DFT results

formula  system  method  remark  Mo 3d5/2 XPS peak position on a Fermi-referenced binding-energy scale calibrated with one measured line [eV]  ΔBE(Mo 3d5/2) vs. the substrate peak [eV]
Mo(110), with half a layer of O in threefold hollows (2×1)  surface Mo atom (bonded to 2 O and 10 Mo, and to Cl of the adsorbate; 1.1 Å below the adsorbate-free surface's top heavy atom) beside intact adsorbed TiCl4, coverage 0.89 per nm²  PBEsol ΔSCF on r2SCAN+rVV10 geometries  its lab check passed, but had no case like this; partly dissociated, with a bond stretched by over 18%; at best metastable, as a reacted form is lower  228.23  0.33